Simulation summary

We ran r2SCAN meta-GGA on a silicon–hydrogen defect pair (Si_Hf–Hᵢ) in polar orthorhombic HfO₂ (Pca2₁) (charge -1, C1 symmetry, atom: the defect's Si, with 1 H and 3 O as neighbours) and found that its largest principal self-force constant with all other atoms frozen is 47.9 eV/Å², its intermediate principal value of the onsite force-constant tensor Φ_ii (all other atoms clamped) is 38.7 eV/Å² and its lowest eigenvalue of the single-atom Hessian (all other atoms frozen) is 33.8 eV/Å². When a Ga atom (bonded to 4 O at 1.83 to 1.87 Å) in amorphous In-Ga-Zn oxide (In:Ga:Zn = 1:3:2) (defect-free, quenched sample 4) is calculated with r2SCAN meta-GGA (remark: such values missed their lab check; a learned potential made the glass), the quadrupole interaction constant C_Q of the ⁷¹Ga nucleus is -12.6 MHz and the EFG tensor asymmetry is 0.34. When the reaction Ru(C2H5)(CO)* → Ru(CO)* + C2H5* on Ru(10-15) is calculated with harmonic transition-state theory on r2SCAN+rVV10//rev-vdW-DF2 (remark: the same calculation in rev-vdW-DF2 missed its lab check on barriers), the log10 k_f(200 °C) in s⁻¹ is 8.6, the log10 k_f(300 °C) in s⁻¹ is 9.3, the log10 k_f(400 °C) in s⁻¹ is 9.8 and the log10 k_b (s⁻¹ per site, unit coverages) at 300 °C is 8.1. When the tetragonal (P42/nmc) phase of Hf₀.₅Zr₀.₅O₂ doped with Lu on 6.25% of cation sites, with 1.56% of the O sites vacant for charge compensation (clamped to the polar phase's (001) plane at -2% biaxial strain, in its own lowest orientation, one quasi-random Hf15Zr15Lu2O63 cell) is calculated with DFT (PBEsol) (remark: the same calculation in r2SCAN+rVV10 missed its lab check), the mean static k value at fixed strain is 39.0, the clamped out-of-plane static dielectric constant with the c axis lying in the film plane is 49.9, the lowest principal clamped static permittivity ε^S is 21.5, the middle principal static relative permittivity at fixed strain is 44.6 and the largest principal low-frequency dielectric constant, clamped (fixed strain) is 50.8. We ran r2SCAN+rVV10//rev-vdW-DF2 on CCCHCC on Al/Ni-terminated NiAl(110) (remark: the same calculation in rev-vdW-DF2 missed its lab check) and found that its formation energy w.r.t. CH₄(g) + H₂(g) is 9.02 eV. We ran rev-vdW-DF2 on the reaction CHCCH* → CHC* + CH* on Ir(111) and found that its breaking C–C bond length in the transition state is 1.96 angstrom, its absolute value of the transition-state imaginary frequency, frozen slab is 617 1/cm, its transition-state net Bader charge of the adsorbate is -0.61 e and its change in forward activation energy on including zero-point energy is -0.08 eV. When the gas-phase ion-pair formation e⁻ + MoCpH → MoCp⁺ + H⁻ + e⁻ is calculated with B2GP-PLYP-D3(BJ)//ωB97X-D3(BJ) (remark: not checked against measurements; a ground state's spin is unsure), the thermodynamic energy threshold E_thr at 0 K is 8.30 eV. We ran B2GP-PLYP-D3(BJ)//ωB97X-D3(BJ) on the gas-phase ion-pair formation e⁻ + BH3(NMe3) → BH2(NMe3)⁺ + H⁻ + e⁻ (remark: not checked against measurements) and found that its thermodynamic energy threshold E_thr at 0 K is 8.80 eV. When a Si dangling bond (Si₂Ge back-bonds) near the interface of SiO₂ with Si₀.₇₅Ge₀.₂₅(110) strained to the Si lattice (0.8 Å into the Si0.75Ge0.25 from interface 2, total charge 0, reaction: Si• + H2 → Si-H + H) is calculated with RPBE + transition-state theory with a kT/h prefactor (remark: one path at one site in one model; the released atom ends up bonded, not free; the same calculation in HSE06 missed its lab check), the log10 of the zero-point-energy-corrected forward reaction frequency in Hz (s⁻¹) at 125 °C is 3.2 and the log10 of the zero-point-energy-corrected forward reaction frequency in Hz (s⁻¹) at 400 °C is 7.4. When a Ti atom (in Cl3Ti; bonded to 3 Cl, and to 4 Si and 3 Co of the surface) of reacted TiCl4 (split into Cl3Ti (on Co and Si) and Cl (on Co and Si)) on bare CoSi2(111), ending in a Si-Co-Si trilayer (coverage 0.91 per nm²) is calculated with r2SCAN on r2SCAN+rVV10 geometries (remark: other products may be lower), the atoms-in-molecules (AIM) charge on Ti in the ground state is 1.64 e, the Ti Bader charge (core-hole state, incl. hole charge) is 1.25 e and the Bader electrons gained by the adsorbate upon core-hole creation (overestimates the charge transfer) is 1.31. When near-interface Si dangling bond (back bonds: 2 Si, 1 O) in Al₂O₃ on Si(001) (0.6 Å into the Si from interface 1, the upper (001) face of Si against Al2O3, total charge 0, reaction: Si-H + H′2 → Si-H′ + HH′) is calculated with r2SCAN+rVV10 (remark: one path at one site in one model; the same calculation in HSE06 missed its lab check), the E_TS − E_IS is 2.08 eV, the energy of the transition state relative to the final state is 2.08 eV and the ΔE_rxn is 0.00 eV. We ran PBE0-D3(BJ)/SMD//B3LYP-D4 with no outer waters and a literature proton hydration energy on the aqueous-phase deprotonation step [In(C₆H₅O₇)(H₂O)₃] → [In(C₆H₅O₇)(OH)(H₂O)₂]⁻ + H⁺ (ligand, in any protonation state: citrate) (remark: the same calculation in ωB97M-V/SMD missed its lab check; the method's mean absolute error on like measurements is 4.1 log units) and found that its pK_a at 25 °C is 5.7. We ran r2SCAN+rVV10 on a substrate-free ZrO₂ film 8 cation layers thick, cut parallel to the (011) plane of the monoclinic P21/c crystal (at -3% biaxial strain, bare) (remark: this method missed its lab check) and found that its Δd_1,2/d_bulk (cation layers counted from the surface, average of both surfaces) is -6.5 %, its Δd_2,3/d_bulk (cation layers counted from the surface, average of both surfaces) is -0.2 %, its Δd_3,4/d_bulk (cation layers counted from the surface, average of both surfaces) is 1.3 % and its Δd_4,5/d_bulk (cation layers counted from the surface, average of both surfaces) is -0.2 %. We ran one-shot HSE06 on r2SCAN+rVV10 orbitals and geometries on a free-standing (001) slab of tetragonal (P42/nmc) Hf₀.₅Zr₀.₅O₂ with 3 cation layers (indexed on a 3.6 × 3.6 × 5.2 Å cell, Hf and Zr in alternate planes, bare) (remark: this method missed its lab check; the k-mesh can miss a band edge) and found that its bulk-referenced ionization potential (average of the two surfaces) is 8.70 eV. When an N dangling bond (backed by two Si) with added H near the interface of Si3N4 on Si(001) (3.4 Å into the amorphous Si3N4 from interface 1) is calculated with HISS (remark: one site in one model; a lower structure may be missing; not checked against measurements), the energy of passivation with H₂ molecules as the source or sink of atoms (E_F midway between the Si VBM and CBM, negative if exothermic) is -1.56 eV. When interstitial Co in 4H-SiC (P63mc) (4H polytype, charge 0, spin 1/2, about Cs symmetry, nucleus: C with 4 Si at 1.84 to 1.97 Å and 1 Co at 2.03 Å, 2.03 Å from the atom with the most spin) is calculated with HSE06 hybrid DFT (remark: this charge is never the stable one), the isotropic HFCC for ¹³C is 4.68 MHz, the ¹³C anisotropic hyperfine parameter b (A∥ = a + 2b) is -2.22 MHz, the local spin population from Voronoi analysis is 0.014 electrons, the s-orbital spin population in the atom's PAW sphere is 0.001 electrons and the PAW-sphere p spin population of the atom is 0.009 electrons. When the gas-phase dissociative ionization e⁻ + Al(C5Me5)Me2 → Al(C5Me5)Me + CH3⁺ + 2 e⁻ is calculated with B2GP-PLYP-D3(BJ)//ωB97X-D3(BJ) (remark: not checked against measurements), the thermodynamic energy threshold E_thr at 0 K is 12.99 eV. We ran PBE0-D3(BJ) on r2SCAN+rVV10 geometries on the reaction La-O + HF → La-F + H-O of one molecule with one La-O bond in La₂Si₂O₇ in the amorphous state (at one 2.45 Å bond picked as typical, with the attacked La bonded to 7 O, and the leaving O to 1 Si and 2 La at angles of 97° and 145° to the bond) (remark: the same calculation in r2SCAN+rVV10 missed its lab check on reaction energies; a learned potential made the glass; other bonds change too; the search is unsure in glasses with a metal; the molecule falls apart with no barrier) and found that its ΔE_r with respect to the isolated gas molecule and the empty glass host (exothermic if < 0) is -0.48 eV. We ran harmonic transition-state theory on RPBE//rev-vdW-DF2 on the decomposition of adsorbed SiF₂CH₃ to adsorbed SiFCH₃ and adsorbed F on the silicon-terminated (10-11) face of hexagonal MoSi₂ (remark: no saddle was found on the path) and found that its log10 k_f(200 °C) in s⁻¹ is 10.9, its log10 k_f(300 °C) in s⁻¹ is 11.4, its log10 k_f(400 °C) in s⁻¹ is 11.7 and its log10 k_b (s⁻¹ per site, unit coverages) at 300 °C is 11.6. We ran ωB97M(2)//PBE0-D3(BJ) on the gas-phase reaction Ru(C6H6)(dmbd) → Ru(dmbd) + C6H6 (dmbd: 2,3-dimethylbutadiene) (remark: not checked against measurements; far from the other functionals) and found that its bond dissociation enthalpy at 298 K is 352.4 kJ/mol. When an isolated neutral P–Ta atom pair (lowest electronic state found, spin-unrestricted) is calculated with scalar-relativistic r2SCAN (remark: spin-contaminated, so the true ground state's may differ), the N↑ − N↓ at 1.2 Å separation is 2, the N↑ − N↓ at 1.5 Å separation is 0.00, the N↑ − N↓ at 1.6 Å separation is 0.00, the N↑ − N↓ at 1.8 Å separation is 0.00 and the N↑ − N↓ at 2 Å separation is 0.00. We ran HISS on interstitial O near the interface of amorphous HfO2 on amorphous In3GaZn2O8 (5.9 Å into the amorphous HfO2 from interface 1, bonded to 2 Hf + 1 O at charge +2, bonded to 3 Hf at charge -2) (remark: one site in one model; the glass itself may hold the carrier; includes a wider rearrangement of the stack; the defect moves or rebonds away from this site; not converged with the cell's size; the same calculation in HSE06 missed its lab check) and found that its E_t − E_v (+2/0), a-In₃GaZn₂O₈ is 0.60 eV. When interstitial fluorine (Fᵢ) in TiAl (P4/mmm) (most stable site, F next to 1 Al and 4 Ti, F taken from HF with release of H2) is calculated with r2SCAN+rVV10 on rescaled r2SCAN geometries (remark: not checked against measurements; run without spin, though r2SCAN would give the crystal moments), the solution energy E_sol excluding zero-point energy is 0.67 eV and the E_sol incl. r2SCAN ZPE is 0.62 eV. We ran HISS on fluorine incorporated in place of oxygen in an amorphous Ga-Zn-O network (Ga-to-Zn ratio of 1 to 5) (at an O site originally bonded to Ga at 1.81 Å, Zn at 1.86 Å, Zn at 1.92 Å, Fermi level at the conduction band minimum, against ½F2 and ½O2) (remark: a learned potential made the glass; not checked against measurements; one site in one model) and found that its energy of formation for charge state +1 is -0.33 eV.